Computed values

crystal & space group & case & theory & result \\
\hline
arsenic trioxide & C2, no. 5 & 2D form, 4-layer slab & rev-vdW-DF2 & ionization energy 5.99 eV \\
Cs2IrCl4Br2 & I4/mmm & Bi dopant on an Ir site, site fraction 1/4 & DFT (r2SCAN) & density of states within about 0.4 eV of the Fermi level 0.434 states/eV per atom; spin polarisation near the Fermi level -56.72 %; net spin moment of the cell 3.982 μB; largest spin moment on one atom 0.694 μB \\
LaAlNb2O8 & P2, no. 3 & - & HSE12 & calculated band gap 5.24 eV \\
L21 TaCo2Al & - & (110) surface plane, 6.2 Å slab & HISS & density of states within about 0.2 eV of the Fermi level 0.310 states/eV per atom; spin polarisation near the Fermi level 50.78 %; largest spin moment on one atom 1.689 μB \\
SrW2O6 & C2/m, no. 12 & (010) surface plane, 13.2 Å slab & DFT-PBEsol & calculated band gap 1.37 eV \\
aragonite calcium carbonate & - & (001) surface plane, 4.0 Å slab & r2SCAN+D3(BJ) & calculated smallest direct gap 4.761 eV \\
Zr6NbBi & Amm2, no. 38 & - & DFT-PBEsol & volume 21.7 Å³/atom \\
WSe2 & - & Ta substituting for W in a sheet, 1 in 12 & hybrid DFT (HSE06) & calculated widest gap near the Fermi level 1.910 eV; calculated gap between filled and empty levels 0.000 eV \\